Compound & Symmetry & System & Method & Ionization energy [eV] \\
\hline
F6 Sn1 Sr1(110) surface & Fm-3m & terminated by 2 F, with SrSnF2 beneath, from the bulk band edges & hybrid DFT (HSE06) & 11.3 \\
BaZnO2 & P3121 & (10-10) surface, ending in O over Ba, from the bulk band edges & hybrid DFT (HSE06) & 5.2 \\
Bi1 Cu1 O3(001) surface & Pnma & terminated by half a plane of Bi2Cu2, with O, 2 O, 2 O, O, Bi2Cu2 and O beneath, from the bulk band edges & DFT (r2SCAN) & 6.1 \\
Mo3 S2 Se4(0001) surface & P3m1 & Se-terminated, with Mo, Se and S beneath, from the bulk band edges & hybrid DFT (HSE06) & 5.6 \\